Simulation summary

4H-SiC (P63mc), vacancy on C's site, 4H polytype, quasi-cubic (k) C site, charge +2, no free-carrier scattering, 1e20 defects/cm³
functional: HSE06 (partly with r2SCAN force constants) + T-matrix and Boltzmann transport
remark: the same calculation in r2SCAN missed its lab check on dopants that give free carriers; the defect's scattering is probably a little low; from a small supercell, whose images affect the defect strongly; a lower structure may have been missed; this charge state may not be the stable one
mean phonon-defect scattering rate τ⁻¹ at a frequency of 2 THz: 0.47 ns⁻¹
mean phonon-defect scattering rate τ⁻¹ at a frequency of 3 THz: 3.4 ns⁻¹
mean phonon-defect scattering rate τ⁻¹ at a frequency of 4 THz: 31 ns⁻¹
mean phonon-defect scattering rate τ⁻¹ at a frequency of 6 THz: 230 ns⁻¹
mean phonon-defect scattering rate τ⁻¹ at a frequency of 8 THz: 110 ns⁻¹
mean phonon-defect scattering rate τ⁻¹ at a frequency of 12 THz: 110 ns⁻¹

corundum (Al2O3), point defect C_O, defect charge +4, off-center C resembling an interstitial next to a vacancy, scattering by free carriers excluded, 1e20 defects per cm³
functional: r2SCAN + T-matrix and Boltzmann transport
remark: this method missed its lab check on dopants that give free carriers; the defect's scattering is probably a little low
mean phonon-defect scattering rate τ⁻¹ at a frequency of 2 THz: 3.0 ns⁻¹
mean phonon-defect scattering rate τ⁻¹ at a frequency of 3 THz: 20 ns⁻¹
mean phonon-defect scattering rate τ⁻¹ at a frequency of 4 THz: 110 ns⁻¹
mean phonon-defect scattering rate τ⁻¹ at a frequency of 6 THz: 360 ns⁻¹
mean phonon-defect scattering rate τ⁻¹ at a frequency of 8 THz: 330 ns⁻¹
mean phonon-defect scattering rate τ⁻¹ at a frequency of 12 THz: 300 ns⁻¹

alpha-Ga2O3 (R-3c), As on O's site, charge -1, no free-carrier scattering, 1e20 defects/cm³
functional: PBEsol (partly with r2SCAN force constants) + T-matrix and Boltzmann transport
remark: the same calculation in r2SCAN missed its lab check on dopants that give free carriers; the defect's scattering is probably a little low
mean phonon-defect scattering rate τ⁻¹ at a frequency of 1.5 THz: 28 ns⁻¹
mean phonon-defect scattering rate τ⁻¹ at a frequency of 2 THz: 170 ns⁻¹
mean phonon-defect scattering rate τ⁻¹ at a frequency of 3 THz: 190 ns⁻¹
mean phonon-defect scattering rate τ⁻¹ at a frequency of 4 THz: 130 ns⁻¹
mean phonon-defect scattering rate τ⁻¹ at a frequency of 6 THz: 140 ns⁻¹
mean phonon-defect scattering rate τ⁻¹ at a frequency of 8 THz: 180 ns⁻¹